Computed values

At the PBEsol level, NaIrTe<sub>2</sub> (sodium iridium telluride) [No. 164] shows an average electron effective mass of 0.22 m_0.

At the r²SCAN level, Sc2SbS [R-3m] shows a DOS within ~0.2 eV of E<sub>F</sub> of 0.462 states/eV per atom, a mean Fermi speed of 4.753 10⁵ m/s, an intraband plasma frequency ω<sub>p</sub> (isotropic average) of 3.854 eV, an ab-plane unscreened plasma frequency of 4.203 eV, a c-axis Drude plasma frequency of 3.036 eV and an orientation-averaged ρλ product of 17.29 10⁻¹⁶ Ω m².

According to HSE03, InAlPSb [No. 25] (at 3 GPa) has a computed energy gap of 0.82 eV.

At the HSE06 level, MgTiCu4 [Cmmm] shows a B<sub>0</sub> of 114 GPa.

At the LDA level, CsO (cesium oxide) [No. 71] shows a hole effective mass (harmonic mean over directions) of 1.330 m_0.

At the TASK level, RbIrS<sub>2</sub> (rubidium iridium sulfide) [No. 166] shows a hole effective mass (harmonic mean over directions) of 0.854 m_0.

According to PBEsol+D3(BJ), Cs<sub>4</sub>Au<sub>2</sub>BiSb (cesium gold bismuth antimonide) [No. 38] has an average electron effective mass of 0.40 m_0.

At the MACE-MPA-0 (machine-learned potential) level, TiAu<sub>2</sub> intermetallic [No. 139] (+1.6% uniaxial strain along [100]) shows a min. optical phonon freq. at Γ (imag. as negative) of 110.4 cm⁻¹.

According to SevenNet-l3i5 (machine-learned potential), YNiMnZn intermetallic [No. 160] (remark: doubtful: it relaxed to a cell whose proportions differ from the given one's by over 8%) has a Voigt–Reuss–Hill shear modulus of 24.25 GPa, a Young's modulus (Voigt–Reuss–Hill average) of 66.72 GPa, a C11 of 144.3 GPa, a C12 of 77.75 GPa, a C13 of 82.08 GPa and a C33 of 84.23 GPa.

According to r²SCAN, ordered Mg<sub>0.75</sub>Cd<sub>0.25</sub>O [No. 47] (+1.5% uniaxial strain along [100]) has a strain energy of 1.843 meV atom⁻¹ and a uniaxial stress (tension positive) of 3.740 GPa.

According to PBEsol, LaPd<sub>2</sub>Au intermetallic [No. 166] has a volume of 20.6 Å^3/atom.

At the PBEsol level, GaAl2P2Sb [I-4m2] (+1% biaxial strain in the (001) plane) shows a volume of 23.3 Å^3/atom.